Calculated properties

Crystal	Symmetry	Case	Theory	Remark	Result
BiSbTe3	-	Si substituting for Sb in a sheet, under +0.8% of biaxial strain in its plane, 25% Si	PBE	doubtful: the moment doesn't fit the electron count, so bands are partly filled on this k-mesh	cell spin magnetic moment 0.778 Bohr magnetons; maximum site-projected spin moment 0.146 Bohr magnetons
Ga2InN3	P3m1	neutral Ga vacancy (site 2 of 2), 24-atom cell	PBE+D3	doubtful: the moment doesn't fit the electron count, so bands are partly filled on this k-mesh	cell spin magnetic moment 2.88 Bohr magnetons; maximum site-projected spin moment 0.261 Bohr magnetons
PbSbO2Cl	Cmcm	In substituting for Pb, 1 in 6	PBE	-	cell spin magnetic moment 1 Bohr magnetons
beta-germanium nitride	-	neutral missing nitrogen atom (site 2 of 2), 28-atom cell	LDA	doubtful	cell spin magnetic moment 0.444 Bohr magnetons; maximum site-projected spin moment 0.021 Bohr magnetons